wurtzite AlN in P63mc, P on Al's site, in its lowest form at each charge
functional: r2SCAN
remark: not checked against measurements
lowest eigenvalue of the elastic dipole tensor in charge state -2, with the Fermi level at the VBM (positive for lattice expansion): 9.3 eV
middle eigenvalue of the elastic dipole tensor, charge state -2, EF at the valence band maximum (positive for lattice expansion): 13.1 eV
P_max(q = -2, EF = E_VBM), largest eigenvalue of the elastic dipole tensor (positive = expansion): 23.7 eV